Calculated properties

At the r2SCAN+rVV10 level, KSn2Se4 in Cm shows an average Bader volume per K atom of 23.1 Å3, an average Bader volume per Sn atom of 23.3 Å3 and an average Bader volume per Se atom of 38.9 Å3. At the r2SCAN+U level, Li3Ni3O3F5 in Cm, #8 shows an effective density of states for holes at room temperature of 7.7e+19 cm⁻³, an E(VB) − E(VB−1) in the spin channel of the valence-band maximum of 0.78 eV and a ΔE to VB top of opposite spin of 0.78 eV. At the r2SCAN meta-GGA level, SrAg5 in P6/mmm shows an optical reflectivity R at 450 nm of 76 %, an optical reflectivity R at 550 nm of 81 %, an optical reflectivity R at 633 nm of 83 % and an optical reflectivity R at 650 nm of 83 %. At the r2SCAN+U level, BaLa4Cr4TiO15 in Cmmm, #65 shows an electron effective mass of 3.80 m₀. According to r2SCAN+rVV10, Sr5Sn2P6 in Pbam, #55 has an E_f of -1.04 eV atom⁻¹. According to r2SCAN meta-GGA, Zr3Rh2Au in P4/mmm, #123 has an Im ε_inter at ħω = 0.5 eV of 112, an Im ε_inter at ħω = 0.75 eV of 68, an Im ε_inter at ħω = 1 eV of 39, an Im ε_inter at ħω = 1.25 eV of 24, an Im ε_inter at ħω = 1.5 eV of 15 and an Im ε_inter at ħω = 2 eV of 9.0. At the r2SCAN meta-GGA level, LaRuZn2 in P2_1/m, #11 shows a La 5d projected DOS at the Fermi level (states/eV per La atom) of 0.67, a La 4f projected DOS at the Fermi level (states/eV per La atom) of 0.12, a Ru 4d projected DOS at the Fermi level (states/eV per Ru atom) of 0.90 and a Zn 3d projected DOS at the Fermi level (states/eV per Zn atom) of 0.013. According to r2SCAN meta-GGA, Sr2Pd2Al3 in C2/m, #12 has a plasma frequency of 3.96 eV, an RMS Fermi velocity of 5.54 ×10⁵ m/s, a product of electrical resistivity ρ and carrier mean free path λ of 19.4 ×10⁻¹⁶ Ω m², a lowest plasma frequency ω_p of 2.92 eV, a largest principal plasma frequency of 4.94 eV and a resistivity–mean free path product along the best axis of 14.7 ×10⁻¹⁶ Ω m². At the r2SCAN+rVV10 level, C13H19NO4S in P21 shows an unsigned quadrupole coupling constant (QCC) of S of 7.75 MHz and a highest S NQR frequency of 4.00 MHz. At the r2SCAN meta-GGA level, La3FeWO6S3 in P63/m shows a ΔE_hull of 0.0 meV atom⁻¹, a cohesive energy of the solid of 6.30 eV atom⁻¹, a ρ of 6.55 g cm⁻³ and an E_form (SOC) of -2.697 eV atom⁻¹. According to r2SCAN+rVV10, C18H24CuN6O10 in P-1 has an E_f of -0.42 eV atom⁻¹. At the r2SCAN+rVV10 level, CsPb2HgBr8 in P-1, #2 shows an average Bader volume per Cs atom of 37.5 Å3, an average Bader volume per Pb atom of 25.6 Å3, an average Bader volume per Hg atom of 21.9 Å3 and an average Bader volume per Br atom of 35.8 Å3.